PbGe<sub>15</sub> (P3m1, no. 156) / PET-OMat-S (machine-learned potential) / C<sub>44</sub>: 29.36 GPa / isotropic Poisson ratio (VRH): 0.231 / longitudinal wave speed c<sub>L</sub> in a polycrystal: 4.208 km/s / transverse elastic wave velocity in the polycrystal: 2.488 km/s / Debye temperature Θ<sub>D</sub> from the average sound velocity: 280.3 K
La<sub>2</sub>BiFeO<sub>6</sub> (R-3, no. 148) / MACE-MPA-0 (machine-learned potential) / C<sub>44</sub>: 23.82 GPa / isotropic Poisson ratio (VRH): 0.339 / longitudinal wave speed c<sub>L</sub> in a polycrystal: 4.406 km/s / transverse elastic wave velocity in the polycrystal: 2.177 km/s / Debye temperature Θ<sub>D</sub> from the average sound velocity: 296.0 K
body-centered tetragonal Ga / r2SCAN / C<sub>44</sub>: 2.80 GPa
FeCoO<sub>2</sub> (P3m1, no. 156) / MACE-MPA-0 (machine-learned potential) / C<sub>44</sub>: 38.96 GPa / isotropic Poisson ratio (VRH): 0.368 / longitudinal wave speed c<sub>L</sub> in a polycrystal: 6.468 km/s / transverse elastic wave velocity in the polycrystal: 2.958 km/s / Debye temperature Θ<sub>D</sub> from the average sound velocity: 451.3 K